BaPd(PO4)2 [R-3, no. 148], T = 300 K by DFT (r2SCAN) → force from third-order IFCs as % of that from second-order IFCs at classical thermal displacements 14, four-phonon share of heat-carrying phonon scattering in per cent 10, 100 × κ_C/(κ_P + κ_C) 6
B33 ZrNi [Cmcm] by DFT (r2SCAN) → ħΩ_p 3.7 eV, v_F,rms 0.43 ×10⁶ m/s, DOS at E_F summed over both spin channels 0.47 per eV per atom, electron–phonon transport coupling constant λ_tr 0.30, median phonon energy weighted by α_tr²F(ω)/ω 16 meV, phonon energy ħω below which 50% of the resistivity ρ(77 K) arises 12 meV